{"formula": "ordered Mg0.25Cd0.5Hg0.25S", "sg": "P3m1", "xc": "PBEsol", "formation energy [eV per atom]": -0.73}
{"formula": "TiVCSi", "sg": "P-3m1", "xc": "PET-OMAD-S (machine-learned potential)", "formation energy [eV per atom]": -0.77}
{"formula": "V2Ru2Pt3Au", "sg": "Fmmm", "xc": "SevenNet-l3i5 (machine-learned potential)", "formation energy [eV per atom]": -0.24}
{"formula": "WMoCuPt", "sg": "Pmmm", "xc": "PET-OMAD-S (machine-learned potential)", "formation energy [eV per atom]": 0.00}